Calculated properties

1. La<sub>3</sub>IrZn<sub>3</sub> (space group C2/m): DFT-r2SCAN average atomic basin volume of lanthanum from Bader analysis 25.7 Å³, average atomic basin volume of iridium from Bader analysis 26.5 Å³, average atomic basin volume of zinc from Bader analysis 23.0 Å³
2. Fe<sub>2</sub>(SO<sub>4</sub>)<sub>3</sub> (iron(III) sulphate) (space group R-3): r2SCAN+U average atomic basin volume of iron from Bader analysis 7.5 Å³, average atomic basin volume of sulfur from Bader analysis 3.4 Å³, average atomic basin volume of oxygen from Bader analysis 15.4 Å³
3. Mg<sub>2</sub>Pd<sub>3</sub>Si (space group R-3m): DFT-r2SCAN average atomic basin volume of magnesium from Bader analysis 6.3 Å³, average atomic basin volume of palladium from Bader analysis 22.8 Å³, average atomic basin volume of silicon from Bader analysis 14.7 Å³
4. NpCd11 (space group Pm-3m): DFT-r2SCAN average atomic basin volume of neptunium from Bader analysis 26.2 Å³, average atomic basin volume of cadmium from Bader analysis 22.2 Å³
5. Cu<sub>3</sub>RhF<sub>9</sub> (space group Cc): r2SCAN+U average atomic basin volume of copper from Bader analysis 10.5 Å³, average atomic basin volume of rhodium from Bader analysis 12.0 Å³, average atomic basin volume of fluorine from Bader analysis 13.3 Å³
6. Cs<sub>2</sub>KGa<sub>3</sub>F<sub>12</sub> (space group R-3m): DFT-r2SCAN average atomic basin volume of cesium from Bader analysis 36.7 Å³, average atomic basin volume of potassium from Bader analysis 18.8 Å³, average atomic basin volume of gallium from Bader analysis 6.5 Å³, average atomic basin volume of fluorine from Bader analysis 15.0 Å³
7. Mn<sub>2</sub>Pd<sub>5</sub>Si (space group Pbam): DFT-r2SCAN average atomic basin volume of manganese from Bader analysis 10.6 Å³, average atomic basin volume of palladium from Bader analysis 16.6 Å³, average atomic basin volume of silicon from Bader analysis 11.6 Å³
8. BaMg<sub>2</sub>Ag<sub>2</sub>In<sub>2</sub> (space group R-3m): DFT-r2SCAN average atomic basin volume of barium from Bader analysis 32.1 Å³, average atomic basin volume of magnesium from Bader analysis 7.5 Å³, average atomic basin volume of silver from Bader analysis 30.3 Å³, average atomic basin volume of indium from Bader analysis 37.5 Å³